First-principles data

crystal & system & theory & remark & result \\
\hline
Cl-terminated m-HfO$_{2}$($\bar{1}$11) (9.2 Cl nm⁻²) & reaction Hf(py)2* + 4 Cl* → Hf vacancy + HfCl4(py)2(g) (py = pyridine) at a top Hf atom (originally bonded to 4 O and 3 Cl), 1.31 nm² cell & rev-vdW-DF2//r2SCAN+rVV10 & not checked against measurements; a state may be metastable; crowded by its periodic images; includes the strain of a crowded layer; may include a rearrangement of the surface & desorption energy of the etch product 1.55 eV \\
amorphous InGaZnO4 (cooled at 3 K/ps) & In atom (bonded to 5 O; to 6 O without the defect; 2.17 Å from the defect) at an O vacancy (charge +2; the missing O was bonded to 2 In and 1 Zn; nearest metals In at 2.2 Å, Zn at 2.5 Å, Ga at 2.9 Å, In at 3.4 Å and Zn at 3.5 Å) & LAK on r2SCAN geometries & such values missed their lab check, which had only other elements; a learned potential made the glass & quadrupole coupling C_Q of ¹¹⁵In -258 MHz \\